| formula | case | theory | remark | energy relative to the polar Pca21 phase [meV per formula unit] |
|---|---|---|---|---|
| monoclinic (P21/c) HfO2 with Y on 12.5% of the cation sites and compensating vacancies on 3.12% of the O sites, with the dopants filling adjacent cation planes in turn, normal to the polar phase's b axis | stress-free, Hf28Y4O62 cell | r2SCAN+rVV10 | not checked against measurements | -10.5 |
| tetragonal (P42/nmc) HfO2 with La on 6.25% of the cation sites and V on 6.25% of the cation sites | stress-free, one quasi-random Hf28La2V2O64 cell | DFT-PBEsol | the same calculation in r2SCAN+rVV10 missed its lab check; the tetragonal cell is distorted, and is tetragonal only on average | -17.8 |